According to r²SCAN, the (010) surface plane of triclinic Fe₃Al₃Si₂ (No. 1) (remark: on the Al side of (010), with the saddle 0.03 eV below the gas) has a r2SCAN activation energy for NH₃ dissociation from the gas phase of 0.00 eV.
At the r²SCAN level, the (111) surface plane of CrB-type TaB (remark: on (111), with the saddle 0.35 eV below the gas) shows a r2SCAN activation energy for NH₃ dissociation from the gas phase of 0.00 eV.
According to r²SCAN, the (110) surface plane of cubic Sr₆PbGeO₂ (No. 225) (remark: on (110), with the saddle 0.58 eV below the gas) has a r2SCAN activation energy for NH₃ dissociation from the gas phase of 0.00 eV.
According to r²SCAN, the (101) surface of TiCu6Ga6 (Immm) (remark: on the TiCu2Ga2 side of (101), with the saddle 0.14 eV below the gas) has a r2SCAN activation energy for NH₃ dissociation from the gas phase of 0.00 eV.
According to r²SCAN, the (100) surface of Sr2Ca4PbSiO2 (I4/mmm) (remark: on (100), with the saddle 0.45 eV below the gas) has a r2SCAN activation energy for NH₃ dissociation from the gas phase of 0.00 eV.
At the r²SCAN level, the (10-1) surface of Nd5NSe4 (C2/m) (remark: on (10−1), with the saddle 0.31 eV below the gas) shows a r2SCAN activation energy for NH₃ dissociation from the gas phase of 0.00 eV.
According to r²SCAN, the (201) surface plane of orthorhombic Th₃UC₄ (No. 65) (remark: on (201), with the saddle 0.26 eV below the gas) has a r2SCAN activation energy for NH₃ dissociation from the gas phase of 0.00 eV.
According to r²SCAN, the (100) surface plane of cubic ordered Ga₀.₂₅Al₀.₇₅As (No. 215) (remark: on (100), with the saddle 0.61 eV below the gas) has a r2SCAN activation energy for NH₃ dissociation from the gas phase of 0.00 eV.